DFT results

| Crystal | Symmetry | Case | Method | Remark | Result |
|---|---|---|---|---|---|
| 4-atom Cu nanocluster on adsorbate-free beta-Si3N4(0001) | - | unreacted with the surface | r2SCAN+rVV10 | this method missed its lab check; the surface is metastable, as it has a lower form | energy of the heaped or upright form less the flat-lying form 0.65 eV |
| Zr5GeSb3 | P63/mcm | r2SCAN structure | r2SCAN + Boltzmann transport with a constant mean free path | this method missed its lab check | ordinary Hall effect (OHE) coefficient in a weak a-axis magnetic field at 295 K (negative for electrons) -17.4 ×10⁻¹⁰ m³/C; ordinary Hall coefficient R_0 in the low-field limit (T = 295 K, H ∥ c, negative for electrons) -0.900 ×10⁻¹⁰ m³/C; direction-averaged initial slope dρ_H/dB of the ordinary Hall resistivity at 295 K (negative if electron-like) -11.9 ×10⁻¹⁰ m³/C |
| Ni(tmeda)Cl2/purge/SiH4/purge thermal ALD process for NiSi2 on NiSi2(111) (Si termination) | - | doses: 10 Pa for 2 s then 100 Pa for 10 s, with 5 s purges, tmeda: tetramethylethylenediamine | a mean-field microkinetic model on optB88-vdW//rev-vdW-DF2 (worse than guessing on published processes) | this model missed its lab check; growth from the precursor alone may be false; the model has no sink for the precursor's carbon, so any that stays limits growth; some by-products' volatility is assumed; saturation is unsure, as dense layers rebuild the surface; self-limited growth, off the film's composition | net growth per cycle (GPC) of Ni at 300 °C 1.9 atoms/nm²; net growth per cycle (GPC) of Si at 300 °C 0.79 atoms/nm² |
| Cr on Mo's site beside O on S's site in free-standing monolayer 2H-MoS2 | - | - | HSE06 | not checked against measurements | binding energy E_b (energy released on pairing) for neutral defects -0.01 eV |
| e + SiHClI2 → I + SiHClI+ + 2e (dissociative ionization, gas phase) | - | - | B2GP-PLYP-D3(BJ)//ωB97X-D3(BJ) | not checked against measurements | thermochemical reaction threshold ΔE(0 K) 10.55 eV |
| 2H-MoSe2 (P63/mmc) substitutionally doped with niobium to 3.2×10²⁰ cm⁻³ (2% of the molybdenum sites) | - | bulk layered crystal, periodic array of neutral dopants, at the undoped r2SCAN+rVV10 lattice, no spin-orbit coupling | LAK on r2SCAN+rVV10 geometries | the same calculation in HSE06 missed its lab check | theoretical band-gap change ΔE_g for jellium hole doping of the pure host to the same carrier concentration 0.001 eV; hole optical mass in the jellium-doped pure host at equal carrier density 0.945 m_0; bare plasma frequency ω_p of the pristine host at equal hole density in a uniform neutralising background 0.686 eV |
| alpha-quartz silicon(IV) oxide | P3221 | Cr in an interstitial position (Cr_i) | r2SCAN | - | shortest Cr–O bond length, q = +3 1.96 Å; shortest Cr–O bond length, q = +2 2.00 Å; shortest Cr–O bond length, q = +1 2.07 Å; shortest Cr–O bond length, q = 0 1.96 Å; shortest Cr–O bond length, q = -2 2.00 Å |
| elemental silicon (Si) | - | vacancy–vacancy defect pair (V_Si–V_Si), charge -1, spin 1/2, about Cs symmetry, nucleus: Si with 4 Si at 2.36 to 2.40 Å, 4.32 Å from the atom with the most spin, mean of 2 alike | PBEsol on HSE06 geometries | the ground state is unsure; may not be the lowest state of this charge; another electronic state than HSE06's; may be spin-contaminated; not the lowest state that a search found | Voronoi spin population of the atom 0.038 electrons |